Computed values

r2SCAN+rVV10 run on ordered GeSe0.75S0.25 (P-1, #2), zinc-for-germanium substitution, an ordered alloy, on the 2i site with 1 S + 2 Se neighbours at a mean 2.53 Å finished: net atomic charge of Zn from Bader analysis, defect charge state 0 = 0.82 e, net atomic charge of Zn from Bader analysis, defect charge state -2 = 0.50 e
r2SCAN+rVV10 run on fluorinated wurtzite ZnO(10-10), with 11.9 F per nm², top Zn atom (originally bonded to 4 F and 1 O) carrying 2 acnac (the surface has 2 F fewer; acnac = 4-iminopent-2-en-2-olate), 1.34 nm² cell (remark: the surface is metastable, as it has a lower form) finished: Bader charge on Zn = 1.29 e, total Bader charge on the ligands = -0.96 e, distance the Zn atom is displaced outwards = 1.07 Å, shortest zinc–surface bond length = 2.00 Å, number of unbroken bonds between the Zn atom and the surface = 1